Simulation summary

[DFT (r2SCAN)] triclinic ordered TiGe0.25Si1.75 (P-1), (001) surface plane, terminated by 2 Ti over 2 Si and GeSi: change in distance of the outermost Ti atoms from the slab midplane on relaxation = -0.22 Å
[r²SCAN+rVV10] BiIn2S4 (Imma), (011) surface, ending in half a plane of Bi over In: change in distance of the outermost Bi atoms from the slab midplane on relaxation = -0.37 Å
[DFT (r2SCAN)] L21 MgNi2Sn, (100) surface plane, terminated by half a plane of Ni over MgSn: change in distance of the outermost Ni atoms from the slab midplane on relaxation = -0.34 Å
[r²SCAN+rVV10] rhombohedral BiKSe2 (R-3m), (10-11) surface plane, terminated by half a plane of K over Se: change in distance of the outermost K atoms from the slab midplane on relaxation = -0.09 Å
[DFT (r2SCAN)] LaMg2NbN4 (Pmn21), (230) surface, ending in half a plane of La2Mg4Nb2N6 over N: change in distance of the outermost N atoms from the slab midplane on relaxation = -0.09 Å, change in distance of the outermost Nb atoms from the slab midplane on relaxation = -0.01 Å, change in distance of the outermost Mg atoms from the slab midplane on relaxation = -0.28 Å, change in distance of the outermost La atoms from the slab midplane on relaxation = 0.11 Å
[r²SCAN+rVV10] monoclinic MnSe6Sn5 (C2/m), (10-1) surface plane, terminated by Se over MnSn5Se4: change in distance of the outermost Se atoms from the slab midplane on relaxation = -0.10 Å
[r²SCAN+rVV10] B1 SbSc, (110) surface plane, terminated by SbSc over SbSc: change in distance of the outermost Sc atoms from the slab midplane on relaxation = -0.23 Å, change in distance of the outermost Sb atoms from the slab midplane on relaxation = 0.19 Å
[DFT (r2SCAN)] trigonal B2CdFKO6Zn2 (P-31c), (11-20) surface plane, terminated by O over O: change in distance of the outermost O atoms from the slab midplane on relaxation = -0.78 Å
[DFT (r2SCAN)] monoclinic Ca2O8Rh3 (C2/m), (110) surface plane, terminated by O over O and Ca: change in distance of the outermost O atoms from the slab midplane on relaxation = -0.04 Å
[DFT (r2SCAN)] orthorhombic AgGaS2, (010) surface plane, terminated by S over AgGa: change in distance of the outermost S atoms from the slab midplane on relaxation = 0.32 Å
[r²SCAN+rVV10] monoclinic AgCuTe3Zr (C2/m), (20-1) surface plane, terminated by Te over Te and Zr: change in distance of the outermost Te atoms from the slab midplane on relaxation = -0.07 Å
[DFT (r2SCAN)] hexagonal Li2Pt (P6/mmm), (11-20) surface plane, terminated by half a plane of Li2Pt over Li2Pt: change in distance of the outermost Li atoms from the slab midplane on relaxation = -0.11 Å, change in distance of the outermost Pt atoms from the slab midplane on relaxation = -0.30 Å